Computed values

LAK on r2SCAN geometries run on a-InGaZnO4 (cooling rate 270 K/ps), O atom (bonded to 2 In, 1 Ga and 1 Zn; 3.94 Å from the defect) at interstitial H (charge -1; as a hydroxyl; nearest metals Zn at 2.5 Å, In at 2.7 Å, Ga at 2.9 Å, In at 3.0 Å and In at 3.0 Å) (remark: such values missed their lab check; a learned potential made the glass; it may ionize in a larger cell; metals trap two of the electrons, and in HSE06 such forms are almost never as stable as charge +1) finished: C_Q(¹⁷O) = 3.00 MHz
LAK on r2SCAN geometries run on amorphous In-Ga-Zn oxide (In:Ga:Zn = 10:1:1), O atom (neighbours In at 2.11 Å (which has 4 O), In at 2.19 Å (6 O), In at 2.20 Å (5 O); 3.16 Å from the defect) at an O vacancy holding one H (charge -1; as H on metal; the missing O was bonded to 3 In; nearest metals In at 2.1 Å, In at 2.2 Å, In at 2.4 Å, Ga at 2.9 Å and In at 3.5 Å) (remark: such values missed their lab check; a learned potential made the glass; it may ionize in a larger cell; metals trap two of the electrons, and in HSE06 such forms are almost never as stable as charge +1; includes a lasting rearrangement of the glass) finished: C_Q(¹⁷O) = 3.43 MHz, asymmetry parameter η of the electric field gradient tensor = 0.21
LAK on r2SCAN geometries run on amorphous In-Ga-Zn oxide (In:Ga:Zn = 2:2:1), O atom (bonded to 3 In; 3.00 Å from the defect) at interstitial H (charge +1; as a hydroxyl; nearest metals In at 2.6 Å, In at 2.8 Å, In at 2.9 Å, In at 3.0 Å and Ga at 3.1 Å) (remark: such values missed their lab check; a learned potential made the glass) finished: C_Q(¹⁷O) = 4.99 MHz
HSE06 on r2SCAN geometries run on amorphous In-Ga-Zn oxide (In:Ga:Zn = 5:1:6), O atom (bonded to 1 In and 3 Zn; to 4 Zn without the defect; 2.62 Å from the defect) at interstitial H (charge -1; as H on metal; nearest metals Zn at 1.7 Å, Zn at 1.7 Å, Zn at 1.8 Å, In at 2.9 Å and Zn at 3.3 Å) (remark: such values missed their lab check; a learned potential made the glass; usually not the lowest form at this charge; includes a lasting rearrangement of the glass) finished: C_Q(¹⁷O) = 3.68 MHz
HSE06 on r2SCAN geometries run on a-InGaZnO (In:Ga:Zn = 3:1:2), O atom (bonded to 3 In; 3.10 Å from the defect) at an O vacancy (charge +2; the missing O was bonded to 2 In, 1 Ga and 1 Zn; nearest metals In at 2.1 Å, In at 2.3 Å, Ga at 2.4 Å, Zn at 2.9 Å and Ga at 3.3 Å) (remark: such values missed their lab check; a learned potential made the glass; includes a lasting rearrangement of the glass; the sign means little, as η is near 1) finished: C_Q(¹⁷O) = 4.41 MHz
DFT (r2SCAN) run on a-InGaZnO (In:Ga:Zn = 1:1:2), O atom (bonded to 1 In and 2 Ga; 3.11 Å from the defect) at an O vacancy holding two H (charge 0; as two H on metals; the missing O was bonded to 1 In and 3 Zn; nearest metals Zn at 1.8 Å, In at 2.1 Å, Zn at 2.1 Å, Zn at 2.6 Å and Zn at 3.5 Å) (remark: such values missed their lab check; a learned potential made the glass) finished: C_Q(¹⁷O) = -4.17 MHz, asymmetry parameter η of the electric field gradient tensor = 0.55
HSE06 on r2SCAN geometries run on a-InGaZnO (In:Ga:Zn = 2:1:2), O atom (bonded to 2 In and 1 Zn; 3.04 Å from the defect) at an O vacancy (charge 0; the missing O was bonded to 1 In, 1 Ga and 2 Zn; nearest metals Zn at 1.6 Å, Ga at 1.8 Å, Zn at 1.8 Å, In at 2.9 Å and Zn at 3.4 Å) (remark: such values missed their lab check; a learned potential made the glass) finished: C_Q(¹⁷O) = 4.38 MHz
HSE06 on r2SCAN geometries run on amorphous Ga2O3, O atom (bonded to 3 Ga at 1.83 to 2.11 Å), defect-free, quenched sample 4 (remark: such values missed their lab check; a learned potential made the glass) finished: C_Q(¹⁷O) = 5.41 MHz
HSE06 on r2SCAN geometries run on a-InGaZnO (In:Ga:Zn = 2:3:1), O atom (bonded to 3 Ga; 2.45 Å from the defect) at interstitial H (charge +1; as a hydroxyl; nearest metals Ga at 2.4 Å, Ga at 2.7 Å, In at 2.7 Å, Zn at 2.8 Å and Ga at 2.9 Å) (remark: such values missed their lab check; a learned potential made the glass) finished: C_Q(¹⁷O) = 5.49 MHz
DFT (r2SCAN) run on a-InGaZnO (In:Ga:Zn = 1:1:4), O atom (bonded to 1 In and 3 Zn; 3.09 Å from the defect) at an O vacancy holding one H (charge +1; as H on metal; the missing O was bonded to 4 Zn; nearest metals Zn at 2.0 Å, Zn at 2.0 Å, Zn at 2.0 Å, Zn at 3.0 Å and Zn at 3.4 Å) (remark: such values missed their lab check; a learned potential made the glass) finished: C_Q(¹⁷O) = 2.91 MHz, asymmetry parameter η of the electric field gradient tensor = 0.49
LAK on r2SCAN geometries run on a-InGaZnO (In:Ga:Zn = 2:1:1), O atom (bonded to 1 Ga and 2 Zn; to 1 Ga and 3 Zn without the defect; 3.53 Å from the defect) at interstitial H (charge -1; as a hydroxyl; nearest metals Ga at 2.3 Å, Ga at 2.4 Å, Zn at 2.6 Å, Zn at 2.6 Å and Zn at 2.6 Å) (remark: such values missed their lab check; a learned potential made the glass; it may ionize in a larger cell; metals trap two of the electrons, and in HSE06 such forms are almost never as stable as charge +1) finished: C_Q(¹⁷O) = 4.30 MHz
HSE06 on r2SCAN geometries run on amorphous Ga-Zn-O with Ga:Zn = 5:1, O atom (bonded to 3 Ga; 2.19 Å from the defect) at interstitial H (charge -1; as a hydroxyl; nearest metals Ga at 2.3 Å, Zn at 2.8 Å, Ga at 3.0 Å, Ga at 3.1 Å and Ga at 3.1 Å) (remark: such values missed their lab check; a learned potential made the glass; metals trap two of the electrons, and in HSE06 such forms are almost never as stable as charge +1) finished: C_Q(¹⁷O) = 4.11 MHz
DFT (r2SCAN) run on amorphous In-Ga-Zn oxide (In:Ga:Zn = 4:1:1), O atom (bonded to 2 In and 2 Ga; 3.54 Å from the defect) at interstitial H (charge +1; as a hydroxyl; nearest metals Ga at 2.4 Å, In at 2.6 Å, In at 2.6 Å, In at 2.9 Å and Ga at 3.2 Å) (remark: such values missed their lab check; a learned potential made the glass) finished: C_Q(¹⁷O) = 3.07 MHz, asymmetry parameter η of the electric field gradient tensor = 0.37
HSE06 on r2SCAN geometries run on a-In2O3, O atom (bonded to 4 In at 2.06 to 2.57 Å), defect-free, quenched sample 3 (remark: such values missed their lab check; a learned potential made the glass) finished: C_Q(¹⁷O) = 3.55 MHz
LAK on r2SCAN geometries run on a-InGaZnO (In:Ga:Zn = 4:2:3), O atom (bonded to 2 In and 1 Ga; 2.92 Å from the defect) at interstitial H (charge +1; as a hydroxyl; nearest metals Zn at 2.3 Å, Zn at 2.4 Å, Zn at 2.4 Å, In at 2.5 Å and Ga at 3.0 Å) (remark: such values missed their lab check; a learned potential made the glass) finished: C_Q(¹⁷O) = 4.73 MHz
LAK on r2SCAN geometries run on amorphous In-Zn oxide (In:Zn = 1:1), O atom (bonded to 3 In and 1 Zn; 2.73 Å from the defect) at an O vacancy (charge 0; the missing O was bonded to 3 In; nearest metals In at 1.8 Å, In at 1.9 Å, In at 2.7 Å, Zn at 3.0 Å and Zn at 3.3 Å) (remark: such values missed their lab check; a learned potential made the glass; the sign means little, as η is near 1) finished: C_Q(¹⁷O) = 1.95 MHz
r2SCAN with semicore states run on a-InGaZnO (In:Ga:Zn = 5:1:3), O atom (bonded to 1 In and 3 Zn at 2.01 to 2.20 Å), defect-free, quenched sample 3 (remark: such values missed their lab check; a learned potential made the glass) finished: C_Q(¹⁷O) = 2.13 MHz
LAK on r2SCAN geometries run on a-InGaZnO (In:Ga:Zn = 1:3:6), O atom (bonded to 1 Ga and 3 Zn at 1.85 to 2.11 Å), defect-free, quenched sample 3 (remark: such values missed their lab check; a learned potential made the glass; the sign means little, as η is near 1) finished: C_Q(¹⁷O) = -3.08 MHz
HSE06 on r2SCAN geometries run on amorphous In-Zn-O with In:Zn = 1:3, O atom (neighbours Zn at 1.88 Å (which has 3 O), Zn at 1.94 Å (3 O), Zn at 1.94 Å (4 O), Zn at 2.07 Å (5 O); 2.75 Å from the defect) at an O vacancy holding one H (charge +1; as H on metal; the missing O was bonded to 2 In and 1 Zn; nearest metals Zn at 1.8 Å, In at 2.1 Å, Zn at 2.7 Å, In at 2.7 Å and Zn at 2.9 Å) (remark: such values missed their lab check; a learned potential made the glass; includes a lasting rearrangement of the glass) finished: C_Q(¹⁷O) = 3.29 MHz, asymmetry parameter η of the electric field gradient tensor = 0.46
r2SCAN with semicore states run on amorphous In-Ga oxide (In:Ga = 3:1), O atom (bonded to 3 In at 2.03 to 2.10 Å), defect-free, quenched sample 1 (remark: such values missed their lab check; a learned potential made the glass) finished: C_Q(¹⁷O) = 3.48 MHz